DFT results

crystal & space group & system & method & remark & result \\
\hline
KN₂O₂SF₅ & P2₁/m & substitutional Cl impurity at the S site (Cl_S), 1-in-4 replacement & r2SCAN+D3(BJ) & - & total magnetization of the cell 1 μ_B; largest single-site spin moment (m_max) 0.382 μ_B \\
MoP (molybdenum phosphide) & P3m1 & substitutional Lu impurity at the Mo site (Lu_Mo), 1-in-18 replacement & HSE06 & - & electronic DOS in a window of about ±0.4 eV centered on the Fermi energy 0.320 states/eV per atom \\
GaAlS₃ & R32 & neutral Al antisite on the Ga site (Al_Ga), 40-atom supercell, referenced to the pure elements & rSCAN & doubtful: it includes the strain energy of another functional's geometry & defect formation enthalpy ΔH_f -1.43 eV \\
hexagonal yttrium indium oxide & P6₃cm & substitutional Ca impurity at the Y site (Ca_Y) (site 2 of 2), 1-in-6 replacement & r2SCAN & - & total magnetization of the cell 1.001 μ_B; largest single-site spin moment (m_max) 0.096 μ_B \\
Fr₂KYBr₆ & Fm3̄m & (110) face, slab thickness = 8.2 Å & HSE06 & - & calculated E_g 5.08 eV \\
Ta₃Si₅C₈ & Pm & substitutional Ga impurity at the Si site (Ga_Si) (site 4 of 5), 1-in-10 replacement & HSE06 & - & electronic DOS in a window of about ±0.4 eV centered on the Fermi energy 0.283 states/eV per atom \\
M'-gadolinium tantalate & - & substitutional Lu impurity at the Gd site (Lu_Gd), 1-in-4 replacement & PBEsol & - & substitution energy E_sub 0.12 eV \\
BaPt2In & R-3m & (11-20) surface, 6.9 Å film & PBEsol & doubtful & work function φ 3.71 eV \\
TiMoSi & Pnma & substitutional Re impurity at the Mo site (Re_Mo), 1-in-8 replacement & r2SCAN & - & electronic DOS in a window of about ±0.4 eV centered on the Fermi energy 0.518 states/eV per atom \\
Co₄PdNi & P6̄m2 & (112̄0) face, slab thickness = 3.8 Å & PBEsol & - & electronic DOS in a window of about ±0.2 eV centered on the Fermi energy 1.315 states/eV per atom; spin polarization near E_F -72.23 %; largest single-site spin moment (m_max) 1.986 μ_B \\
Cr₂CoGe & F4̄3m & - & MACE-MPA-0 (machine-learned potential) & - & bulk elastic modulus 187 GPa \\
Hf₄C₂AsSe & P6̄m2 & - & r2SCAN+SOC & - & electronic DOS in a window of about ±0.2 eV centered on the Fermi energy 0.316 states/eV per atom \\
YSc₂ZrSb₂ & I4mm & (100) face, slab thickness = 8.3 Å & PBEsol & - & electronic DOS in a window of about ±0.2 eV centered on the Fermi energy 1.240 states/eV per atom \\
B20 nickel monosilicide & - & substitutional Co impurity at the Ni site (Co_Ni), Co doping level: 6.25% & r2SCAN & - & electronic DOS in a window of about ±0.4 eV centered on the Fermi energy 0.315 states/eV per atom \\
AuInTe₂ & P2₁ & - & PBEsol & - & bulk elastic modulus 41 GPa \\
Y₂Pt₄NiGa₃ & C222 & substitutional Al impurity at the Pt site (Al_Pt) (site 2 of 3), 1-in-12 replacement & SG4 & doubtful: it includes the strain energy of another functional's geometry & substitution energy E_sub 0.88 eV \\